## zinc-blende InP in F-43m, Si on In's site next to a vacancy of In, charge -1, C1 symmetry
r2SCAN results
mean distance from Si to 4 P neighbours (for the defect's Si, 64-site cell, one k-point): 2.311 Å
net spin moment: 1 μB